DFT results

PBEsol gives tetragonal TlAlPAs (I4_1md) a ΔEf of 0.0 eV per atom.
r2SCAN gives TaWO4 (Pmn21) a ΔEf of -2.4 eV per atom.
PBEsol predicts that Zr3PbO (Cmcm) has a ΔEf of -1.2 eV per atom.
HSE06 predicts that tetragonal WAg5Zn4 (P4/mmm) has a ΔEf of 0.2 eV per atom.
WC gives trigonal W3CrMn8 (P3m1) (remark: doubtful: it includes the strain energy of another functional's geometry) a ΔEf of -0.1 eV per atom.
HSE06 predicts that rhombohedral TaNb3Mo3Al (R3) (remark: doubtful: it includes the strain energy of another functional's geometry) has a ΔEf of -0.2 eV per atom.
r2SCAN gives Ca2LiZn3Al4 (P-4m2) a ΔEf of -0.2 eV per atom.
LDA predicts that tetragonal BaZn3Si (P4/nmm) (remark: doubtful: it includes the strain energy of another functional's geometry) has a ΔEf of -0.2 eV per atom.
PET-OMat-S (machine-learned potential) gives tetragonal Au7Cu (I4/mmm) a ΔEf of 0.0 eV per atom.
RPA@r2SCAN predicts that monoclinic TeAsBr (C2/m) has a ΔEf of -0.3 eV per atom.
RPA@PBEsol gives tetragonal W2PdPtNi2 (P4mm) (remark: doubtful: it includes the strain energy of another functional's geometry) a ΔEf of 0.0 eV per atom.
PET-OMat-S (machine-learned potential) predicts that hexagonal MnPdNi6 (P-6m2) has a ΔEf of 0.0 eV per atom.
r2SCAN+SOC predicts that orthorhombic La4PtSeS2 (Imma) (Imma site ordering, fraction of unlike pairs = 62%) (remark: doubtful: it includes the strain energy of another functional's geometry) has a ΔEf of -2.1 eV per atom.
PET-OMat-S (machine-learned potential) gives tetragonal Fe3Al5 (P4/mmm) a ΔEf of -0.4 eV per atom.
PET-OMAD-S+D3(BJ) (machine-learned potential) predicts that SrGa2P2 (P63/mmc) has a ΔEf of -0.7 eV per atom.
LDA gives orthorhombic Cd2Hg2S2SeTe (Amm2) (remark: doubtful: it includes the strain energy of another functional's geometry) a ΔEf of -0.4 eV per atom.
LDA predicts that Ni3Cu5 (P4mm) (remark: doubtful: it includes the strain energy of another functional's geometry) has a ΔEf of 0.0 eV per atom.
PET-OMat-S (machine-learned potential) predicts that orthorhombic Nb6AgAu3 (Amm2) has a ΔEf of -0.1 eV per atom.
HSE06 predicts that monoclinic Hf5PbSe8 (C2/m) (remark: doubtful: it includes the strain energy of another functional's geometry) has a ΔEf of -1.1 eV per atom.
PET-OMAD-S (machine-learned potential) gives tetragonal LaAu4Ga3 (P4/mmm) a ΔEf of -0.5 eV per atom.
MACE-MPA-0 (machine-learned potential) predicts that Sc4In2GaN7 (I4mm) has a ΔEf of -1.0 eV per atom.
PBEsol+D3 gives trigonal Ca2Al2Te5 (P-3m1) (remark: doubtful: it includes the strain energy of another functional's geometry) a ΔEf of -0.9 eV per atom.
PET-OMAD-S (machine-learned potential) predicts that hexagonal Y3Rh2LiIn3 (P-62m) has a ΔEf of -0.7 eV per atom.
PBEsol gives monoclinic Ba2SrTi3O9 (Pm) a ΔEf of -3.3 eV per atom.